Simulation summary

Ca3YAu4 in No. 229, neutral Ca monovacancy, 32-atom cell; DFT-r2SCAN; avg. 1NN radial relaxation around the defect (+ outward, − inward) 0.126 Å; greatest distance moved by any host atom 0.171 Å
MgHfTi2O7 in No. 5, neutral Hf-on-Ti antisite, 33-atom cell; DFT-HSE06; avg. 1NN radial relaxation around the defect (+ outward, − inward) 0.111 Å; greatest distance moved by any host atom 0.797 Å
Ti2GeN in R-3m, neutral Ti vacancy, 28-atom cell; DFT-r2SCAN; avg. 1NN radial relaxation around the defect (+ outward, − inward) 0.081 Å; greatest distance moved by any host atom 0.144 Å
Ti4TaRu3Cu2 in Cm, neutral Cu-on-Ru antisite (site 1 of 3), 30-atom cell; DFT-r2SCAN; avg. 1NN radial relaxation around the defect (+ outward, − inward) -0.005 Å; greatest distance moved by any host atom 0.026 Å
CaCoCuGe2 in I-4m2, neutral Ge-on-Co antisite, 25-atom cell; DFT-PBEsol; avg. 1NN radial relaxation around the defect (+ outward, − inward) 0.194 Å; greatest distance moved by any host atom 0.197 Å
BaMgLa2O5 in No. 71, neutral Ba monovacancy, 45-atom cell; DFT-r2SCAN; avg. 1NN radial relaxation around the defect (+ outward, − inward) 0.135 Å; greatest distance moved by any host atom 0.465 Å
RbTi5Se8 in No. 12, neutral Ti monovacancy (site 3 of 3), 28-atom cell; DFT-r2SCAN; avg. 1NN radial relaxation around the defect (+ outward, − inward) -0.001 Å; greatest distance moved by any host atom 0.113 Å
TaNi6In in P4/mmm, neutral In-on-Ta antisite, 32-atom cell; DFT-r2SCAN; avg. 1NN radial relaxation around the defect (+ outward, − inward) 0.042 Å; greatest distance moved by any host atom 0.046 Å
Ba6RhSb2 in No. 157, neutral Ba monovacancy (11-fold site), 27-atom cell; DFT-PBEsol (remark: doubtful: a label or description may not fit the structure that was computed); avg. 1NN radial relaxation around the defect (+ outward, − inward) -0.300 Å; greatest distance moved by any host atom 3.140 Å
AgSn2Sb3 in No. 9, neutral Sb monovacancy (site 3 of 3), 36-atom cell; DFT-PBEsol; avg. 1NN radial relaxation around the defect (+ outward, − inward) -0.392 Å; greatest distance moved by any host atom 0.935 Å
In2NP in No. 156, neutral P monovacancy (site 1 of 2), 32-atom cell; DFT-r2SCAN; avg. 1NN radial relaxation around the defect (+ outward, − inward) -0.092 Å; greatest distance moved by any host atom 0.451 Å
Mg3Cd2HgTe6 in Cm, neutral Cd vacancy (site 1 of 2), 36-atom cell; DFT-r2SCAN; avg. 1NN radial relaxation around the defect (+ outward, − inward) -0.211 Å; greatest distance moved by any host atom 0.299 Å
RbGeFBr2 in No. 11, neutral F monovacancy, 40-atom cell; DFT-HSE06; avg. 1NN radial relaxation around the defect (+ outward, − inward) -0.275 Å; greatest distance moved by any host atom 0.275 Å
In4Ga2P3As3 in No. 115, neutral As-on-In antisite (site 1 of 2), 24-atom cell; DFT-r2SCAN; avg. 1NN radial relaxation around the defect (+ outward, − inward) -0.011 Å; greatest distance moved by any host atom 0.025 Å
Zr3Ti4NiSi8 in No. 6, neutral Ti monovacancy (7-fold site), 32-atom cell; DFT-r2SCAN; avg. 1NN radial relaxation around the defect (+ outward, − inward) -0.011 Å; greatest distance moved by any host atom 0.077 Å
KNa2Ag3P2 in R-3m, neutral Na vacancy, 32-atom cell; DFT-r2SCAN; avg. 1NN radial relaxation around the defect (+ outward, − inward) -0.053 Å; greatest distance moved by any host atom 0.331 Å
Ca2PtNiN in No. 123, neutral Ni monovacancy, 30-atom cell; DFT-r2SCAN (remark: doubtful); avg. 1NN radial relaxation around the defect (+ outward, − inward) 0.080 Å; greatest distance moved by any host atom 0.080 Å
Al3GaN4 in P3m1, neutral Al vacancy (site 3 of 3), 32-atom cell; DFT-r2SCAN; avg. 1NN radial relaxation around the defect (+ outward, − inward) 0.221 Å; greatest distance moved by any host atom 0.269 Å
ReAgF6 in No. 148, neutral F monovacancy, 32-atom cell; DFT-PBEsol; avg. 1NN radial relaxation around the defect (+ outward, − inward) 0.165 Å; greatest distance moved by any host atom 0.713 Å
ScHCl in No. 166, neutral Cl monovacancy, 24-atom cell; r2SCAN+D3(BJ); avg. 1NN radial relaxation around the defect (+ outward, − inward) -0.032 Å; greatest distance moved by any host atom 0.041 Å
Ti5TaAl6 in No. 65, neutral Ti monovacancy (next to 8 Al and 4 Ti), 36-atom cell; DFT-r2SCAN; avg. 1NN radial relaxation around the defect (+ outward, − inward) -0.015 Å; greatest distance moved by any host atom 0.047 Å
NbAuAl in No. 187, neutral Au-on-Nb antisite, 36-atom cell; DFT-r2SCAN; avg. 1NN radial relaxation around the defect (+ outward, − inward) 0.008 Å; greatest distance moved by any host atom 0.105 Å
PdAg3 in No. 59, neutral Ag monovacancy (site 1 of 2), 32-atom cell; DFT-r2SCAN; avg. 1NN radial relaxation around the defect (+ outward, − inward) -0.041 Å; greatest distance moved by any host atom 0.108 Å
MgPbSnS3 in No. 156, neutral Pb-on-Sn antisite, 24-atom cell; DFT-HSE06; avg. 1NN radial relaxation around the defect (+ outward, − inward) 0.035 Å; greatest distance moved by any host atom 0.035 Å
TiTa6W5 in No. 71, neutral Ta monovacancy (next to 1 Ti and 7 W), 24-atom cell; DFT-r2SCAN; avg. 1NN radial relaxation around the defect (+ outward, − inward) -0.097 Å; greatest distance moved by any host atom 0.395 Å
Sr2Au4AlSn3 in P-4m2, neutral Au vacancy (site 2 of 3), 30-atom cell; DFT-r2SCAN; avg. 1NN radial relaxation around the defect (+ outward, − inward) -0.121 Å; greatest distance moved by any host atom 0.123 Å
Fe3GaSn2 in No. 191, neutral Ga-on-Sn antisite, 36-atom cell; DFT-r2SCAN; avg. 1NN radial relaxation around the defect (+ outward, − inward) -0.058 Å; greatest distance moved by any host atom 0.094 Å
Ni4AuAl3 in No. 123, neutral Ni monovacancy, 32-atom cell; DFT-r2SCAN; avg. 1NN radial relaxation around the defect (+ outward, − inward) -0.018 Å; greatest distance moved by any host atom 0.119 Å
Ge3BiGaTe6 in No. 8, neutral Te monovacancy (site 2 of 6), 33-atom cell; r2SCAN+rVV10; avg. 1NN radial relaxation around the defect (+ outward, − inward) 0.329 Å; greatest distance moved by any host atom 0.333 Å
CaBiO3 in No. 15, neutral Bi monovacancy (site 1 of 2), 40-atom cell; DFT-r2SCAN; avg. 1NN radial relaxation around the defect (+ outward, − inward) 0.168 Å; greatest distance moved by any host atom 0.885 Å
BaO8Cl2 in Fddd, neutral Ba vacancy, 44-atom cell; DFT-r2SCAN; avg. 1NN radial relaxation around the defect (+ outward, − inward) 0.051 Å; greatest distance moved by any host atom 0.108 Å
Zr5Ti5Ge6 in No. 38, neutral Zr monovacancy (next to 5 Ge, 5 Ti and 5 Zr), 32-atom cell; DFT-r2SCAN; avg. 1NN radial relaxation around the defect (+ outward, − inward) -0.020 Å; greatest distance moved by any host atom 0.098 Å